{"formula": "ordered In0.75Ga0.25P(010) slab", "sg": "Cm, monoclinic", "case": "t_film = 4.1 Å", "xc": "HSE06@PBE", "electron affinity [eV]": 3.38}
{"formula": "In2AlNP2(11-20) slab", "sg": "P3m1, trigonal", "case": "t_film = 3.8 Å", "xc": "DFT-LDA", "electron affinity [eV]": 4.02}
{"formula": "WZ gallium arsenide(10-10) slab", "case": "t_film = 13.7 Å", "expt.": "GaAs (F-43m): electron affinity = 4.07 eV (p-type)", "xc": "RPBE+D3", "electron affinity [eV]": 3.70}
{"formula": "ordered Sn0.5Ge0.5O2(001) slab", "sg": "P2/c, monoclinic", "case": "t_film = 10.1 Å", "xc": "HSE06 hybrid DFT", "electron affinity [eV]": 6.38}